Crystal	Theory	Remark	Effective work function [eV]
crystalline Ag3Nb on amorphous HfO2 with 4.5 O/nm² between them	DFT (r2SCAN)	a learned potential made the glass; this method failed its lab check	4.571